ordered Mg₀.₂₅Zn₀.₇₅Se (P4̄3m, cubic), titanium in an interstitial position (Tiᵢ), an ordered alloy | r2SCAN | net atomic charge of Ti from Bader analysis, defect charge state +4: 1.66 e | net atomic charge of Ti from Bader analysis, defect charge state +3: 1.50 e | net atomic charge of Ti from Bader analysis, defect charge state +2: 1.31 e | net atomic charge of Ti from Bader analysis, defect charge state +1: 1.04 e
zinc-blende ZnS (F4̄3m, cubic), titanium in an interstitial position (Tiᵢ) | r2SCAN | net atomic charge of Ti from Bader analysis, defect charge state +4: 1.77 e | net atomic charge of Ti from Bader analysis, defect charge state +3: 1.60 e | net atomic charge of Ti from Bader analysis, defect charge state +2: 1.40 e | net atomic charge of Ti from Bader analysis, defect charge state +1: 1.13 e